Calculated properties

Within rev-vdW-DF2//r²SCAN+rVV10, HfCp(NMe2)3 adsorbed on bare Si0.5Ge0.5(100), with buckled dimers (p(2×2)) (molecular adsorption, coverage 0.82 nm⁻²) (remark: the same calculation in r2SCAN+rVV10 missed its lab check; partly dissociated, with a bond stretched by over 18%; one random arrangement of the alloy; at best metastable, as a reacted form is lower in r2SCAN+rVV10) is found to have an adsorption energy (negative if bound) of -1.82 eV.
amorphous Al2O3 with 7.2 F per nm², with adsorbed H2S (molecular adsorption, coverage 0.90 nm⁻²) was studied in HSE06-D3//r²SCAN+rVV10 (remark: not checked against measurements; one small patch, and a learned potential made the glass; the surface is metastable, as it has a lower form; a bond of the surface opens), where its adsorption energy (negative if bound) equals -0.94 eV.
CH3CH2CH2CH3 adsorbed on Si-terminated ZrSi2(021) (axes c < a < b) was studied in r²SCAN+rVV10//rev-vdW-DF2 (remark: the same calculation in rev-vdW-DF2 missed its lab check), where its adsorption energy (negative if bound) equals -0.36 eV and its formation energy (against CH4(g) and H2(g)) equals 1.85 eV.
Within r²SCAN+rVV10//rev-vdW-DF2, SiCl2 adsorbed on Si-terminated NbSi2(10-12) (remark: the same calculation in rev-vdW-DF2 missed its lab check) is found to have an adsorption energy (negative if bound) of -2.34 eV and a formation energy (against HCl(g), SiH4(g) and H2(g)) of -2.26 eV.
Ti(NMe2)4 adsorbed on Si(100)-(2×1), with one OH and one H on each dimer, and every OH on the same side of the row (coverage 0.85 per nm², intact) was studied in ωB97M-V//r²SCAN+rVV10 (remark: not checked against measurements), where its adsorption energy (negative if bound) equals -0.94 eV.
Within HSE06-D3//r²SCAN+rVV10, Ru(EtCp)2 adsorbed on hydroxylated rutile SnO2(110), with 4.7 terminal OH and 4.7 bridging OH per nm² (coverage 0.78 per nm², intact) (remark: not checked against measurements; the gap nearly closes, so it's sensitive to the cell and method; depends on the slab's thickness) is found to have an adsorption energy (negative if bound) of -0.88 eV.
SiMe3(NMe2) adsorbed on fluorinated monoclinic HfO2(001), with 7.6 bridging F per nm² (molecular adsorption, coverage 0.95 nm⁻²) was studied in rev-vdW-DF2//r²SCAN+rVV10 (remark: not checked against measurements; one of several forms of this termination; the surface is metastable, as it has a lower form), where its adsorption energy (negative if bound) equals -1.05 eV.
MoF6 adsorbed on Mo(111) was studied in r²SCAN+rVV10//rev-vdW-DF2 (remark: the same calculation in rev-vdW-DF2 missed its lab check), where its adsorption energy (negative if bound) equals -4.07 eV and its formation energy (against Mo(s), HF(g) and H2(g)) equals -5.61 eV.
N2H4 on F/Ir(111) at an F precoverage of 7.8 atoms/nm² (simulation cell of 1.03 nm² in the surface plane) was studied in rev-vdW-DF2 (remark: this method missed its lab check on clean surfaces), where its adsorption energy (negative if bound) equals -3.78 eV and its change in adsorption energy from the clean surface (positive if weaker) equals -2.06 eV.
atomic H adsorbed on bare NiSi(010), in the setting Pnma, whose b is the shortest axis (adsorbate loading of 0.89 per nm²) was studied in vdW-DF2 (remark: not checked against measurements; the thin slab distorts; the surface is metastable, as it has a lower form), where its adsorption energy (negative if bound) equals -2.87 eV and its adsorption energy (against half a free H2 molecule) equals -0.42 eV.
Within optB88-vdW//rev-vdW-DF2, RuO4 adsorbed on Al-terminated RuAl(100) precovered with 4.7 C2H5 per nm² (1.07 nm² cell) (remark: the same calculation in rev-vdW-DF2 missed its lab check on clean surfaces; the layer rearranges into a higher form than its reference, and a lower one may exist) is found to have an adsorption energy (negative if bound) of -6.49 eV.
acetic acid adsorbed on β-Si3N4(0001) with 6.0 OH and 6.0 NH per nm² (coverage 0.67 per nm², intact) was studied in rev-vdW-DF2//r²SCAN+rVV10 (remark: not checked against measurements; the surface is metastable, as it has a lower form), where its adsorption energy (negative if bound) equals -0.73 eV.
HCl on Al-terminated γ-TiAl(110) was studied in optB88-vdW//rev-vdW-DF2 (remark: the same calculation in rev-vdW-DF2 missed its lab check), where its adsorption energy (negative if bound) equals -0.27 eV.
EtCOOH adsorbed on α-cristobalite SiO2(101) with 4.9 single silanols per nm² (molecular adsorption, coverage 0.61 nm⁻²) was studied in HSE06-D3//r²SCAN+rVV10 (remark: the same calculation in r2SCAN+rVV10 missed its lab check), where its adsorption energy (negative if bound) equals -0.99 eV.
Within vdW-DF2, imidazole adsorbed on W(110), with half a layer of O in threefold hollows (2×1) (molecular adsorption, coverage 0.88 nm⁻²) (remark: not checked against measurements; at best metastable, as a reacted form is lower in r2SCAN+rVV10) is found to have an adsorption energy (negative if bound) of -1.05 eV.
SiMe3(NMe2) adsorbed on fluorinated bixbyite Y2O3(111), with 3.1 bridging F per nm² (molecular adsorption, coverage 0.52 nm⁻²) was studied in r²SCAN+rVV10 (remark: not checked against measurements), where its adsorption energy (negative if bound) equals -1.21 eV.
cyclo[CH2CH2CH2CH2CH2CH2CH2CH2] adsorbed on Rh(111) was studied in RPBE//rev-vdW-DF2 (remark: the same calculation in rev-vdW-DF2 missed its lab check), where its adsorption energy (negative if bound) equals 0.51 eV and its formation energy (against CH4(g) and H2(g)) equals 7.30 eV.
the H2O2/TiN(100) adsorption system with a bare substrate (molecular adsorption, coverage 0.86 nm⁻²) was studied in rev-vdW-DF2 (remark: the same calculation in r2SCAN+rVV10 missed its lab check; at best metastable, as a reacted form is lower in r2SCAN+rVV10), where its adsorption energy (negative if bound) equals -0.84 eV.
WF6 adsorbed on bare Cu2O(111) (coverage 0.81 per nm², intact) was studied in RPBE-D3//r²SCAN+rVV10 (remark: not checked against measurements), where its adsorption energy (negative if bound) equals -0.74 eV.
Within rev-vdW-DF2, CH3 adsorbed on Al/Ni-terminated NiAl(110) precovered with 8.5 CH3 per nm² (0.94 nm² cell) (remark: this method missed its lab check on clean surfaces) is found to have an adsorption energy (negative if bound) of -0.88 eV and a change in adsorption energy from the clean surface (positive if weaker) of 0.81 eV.
CuCl adsorbed on the Al-terminated (001) face of θ-CuAl2 after preadsorption of 3.4 CH3CH(CH2)CH3 species per nm² (simulation cell of 1.46 nm² in the surface plane) was studied in optB88-vdW//rev-vdW-DF2 (remark: the same calculation in rev-vdW-DF2 missed its lab check on clean surfaces; the surface itself rearranges), where its adsorption energy (negative if bound) equals -3.30 eV.
Within HSE06-D3//r²SCAN+rVV10, HCl/monolayer MoSe2, freestanding (molecular adsorption, coverage 0.66 nm⁻²) (remark: not checked against measurements) is found to have an adsorption energy (negative if bound) of -0.24 eV.
C2H4 adsorbed on Co/Si-terminated CoSi2(110) was studied in r²SCAN+rVV10//rev-vdW-DF2 (remark: the same calculation in rev-vdW-DF2 missed its lab check), where its adsorption energy (negative if bound) equals -1.61 eV and its formation energy (against CH4(g) and H2(g)) equals 1.01 eV.
Within ωB97M-V//r²SCAN+rVV10, the TaCl5/InP(110) adsorption system with a bare substrate (molecular adsorption, coverage 0.68 nm⁻²) (remark: the same calculation in r2SCAN+rVV10 missed its lab check) is found to have an adsorption energy (negative if bound) of -1.91 eV.